Calculated properties

Crystal  Symmetry  System  Theory  Remark  Result
HfP2Pt2  P-3m1  -  WC  -  electronic density of states near the Fermi level (within about 0.2 eV) 0.494 states/eV per atom
CGaTi3  Pm-3m  under biaxial strain of +3% in the (001) plane  r²SCAN+SOC  -  electronic density of states near the Fermi level (within about 0.2 eV) 0.670 states/eV per atom; elastic strain energy 28.75 meV per atom; mean biaxial stress (tension positive) 10.12 GPa
CoCrMn2  Fm-3m  -  HSE06  doubtful: the cells may be in different spin or electronic states, so their differences needn't come from the stated change  electronic density of states near the Fermi level (within about 0.2 eV) 0.161 states/eV per atom; spin polarization around the Fermi energy 99.68 %; highest spin moment of any atom 3.797 Bohr magnetons
TaAg  Pm-3m  on the lattice of TaRu  r2SCAN  -  electronic density of states near the Fermi level (within about 0.2 eV) 0.476 states/eV per atom; average Fermi velocity 3.623 10⁵ m/s
Pt2SSe5Sn  P3m1  under biaxial strain of +2% in the (0001) plane  r²SCAN+rVV10  -  electronic density of states near the Fermi level (within about 0.2 eV) 0.114 states/eV per atom
AlPd2Sr2  Fdd2  -  LDA  -  electronic density of states near the Fermi level (within about 0.2 eV) 0.548 states/eV per atom
ordered MnSi0.5Ge0.5  P2_1  under biaxial strain of -1.6% in the (001) plane  HSE06  -  electronic density of states near the Fermi level (within about 0.2 eV) 0.290 states/eV per atom; spin polarization around the Fermi energy -13.27 %; highest spin moment of any atom 2.676 Bohr magnetons
Au2GdLi  Fm-3m  -  LDA+U  -  electronic density of states near the Fermi level (within about 0.2 eV) 0.601 states/eV per atom; average Fermi velocity 6.307 10⁵ m/s; spin polarization around the Fermi energy 0.84 %; highest spin moment of any atom 6.964 Bohr magnetons
CaYPd4Si2P2  P4mm  +3% uniaxial strain along [110], other dimensions held  SG4  -  electronic density of states near the Fermi level (within about 0.2 eV) 0.422 states/eV per atom; elastic strain energy 7.515 meV per atom; uniaxial normal stress (compression negative) 4.809 GPa
CuInSn  R-3m  -  r2SCAN  -  electronic density of states near the Fermi level (within about 0.2 eV) 0.399 states/eV per atom
Cu5Ge  R32  +1.5% [11-20] uniaxial strain  r2SCAN  -  electronic density of states near the Fermi level (within about 0.2 eV) 0.276 states/eV per atom; elastic strain energy 1.049 meV per atom; uniaxial normal stress (compression negative) 1.882 GPa
IrSi2TiY2  P-4m2  cell parameters taken from Y2TiCoSi2  WC  -  electronic density of states near the Fermi level (within about 0.2 eV) 1.109 states/eV per atom
Ti4SnSiC2  P-6m2  -0.5% uniaxial strain along [11-20]  HSE06  -  electronic density of states near the Fermi level (within about 0.2 eV) 0.309 states/eV per atom; elastic strain energy 0.336 meV per atom; uniaxial normal stress (compression negative) -1.510 GPa
BaAu  Pnma  -  WC  -  electronic density of states near the Fermi level (within about 0.2 eV) 0.620 states/eV per atom
tetragonal Ge2Mo  -  +1.6% [110] uniaxial strain  HSE06  -  electronic density of states near the Fermi level (within about 0.2 eV) 0.057 states/eV per atom
Mg3S4Ta  Cmmm  -  r2SCAN  -  electronic density of states near the Fermi level (within about 0.2 eV) 0.366 states/eV per atom
Ba2Au2Zn  C2/m  +0.8% biaxial strain in the (001) plane  HSE03  -  electronic density of states near the Fermi level (within about 0.2 eV) 0.610 states/eV per atom
Ta3Ti2W3  Immm  [001] axis strained by +1.6%, remaining dimensions unchanged  vdW-DF-cx  -  electronic density of states near the Fermi level (within about 0.2 eV) 1.077 states/eV per atom
BiCaCoLa2  Imma  under biaxial strain of -0.5% in the (001) plane  r2SCAN  -  electronic density of states near the Fermi level (within about 0.2 eV) 0.591 states/eV per atom; elastic strain energy 0.480 meV per atom; mean biaxial stress (tension positive) -0.521 GPa
MoNbSe4  R3m  at a pressure of 1.5 GPa  GFN1-xTB (tight binding)  -  electronic density of states near the Fermi level (within about 0.2 eV) 0.795 states/eV per atom
BaCo2Ge2  I4/mmm  -  MS0  -  electronic density of states near the Fermi level (within about 0.2 eV) 0.287 states/eV per atom
Co2MgZr  Fm-3m  under biaxial strain of +4.5% in the (110) plane  rSCAN  -  electronic density of states near the Fermi level (within about 0.2 eV) 0.364 states/eV per atom; average Fermi velocity 3.168 10⁵ m/s
TiCo2IrSi5  P3m1  +1% biaxial strain in the (0001) plane, other dimensions held  HSE06  -  electronic density of states near the Fermi level (within about 0.2 eV) 0.345 states/eV per atom
Se6TiVZr  Cm  -  rVV10  -  electronic density of states near the Fermi level (within about 0.2 eV) 0.525 states/eV per atom; spin polarization around the Fermi energy 71.44 %; highest spin moment of any atom 1.177 Bohr magnetons